Calculated properties

AgCa2Si in Fm-3m, cubic; MS-PBEl; atomic volume: 24.6 Å³/atom